Computed values

InGaZnO₄ with an amorphous structure, O atom (bonded to 1 In, 1 Ga and 2 Zn; 3.81 Å from the defect) at interstitial H (charge +1; as a hydroxyl; nearest metals Zn at 2.2 Å, In at 2.6 Å, Ga at 2.7 Å, In at 2.8 Å and Ga at 2.9 Å)
functional: r²SCAN
remark: not checked against measurements; a learned potential made the glass; without the cell's charged background, about 0.2 eV higher per unit of positive charge; with the core hole its sign may differ
initial-state ΔBE(O 1s) vs. the O mean in the defect-free film: -0.67 eV
initial-state contribution to the O 1s binding energy shift, referenced to the same atom with no defect present: 0.11 eV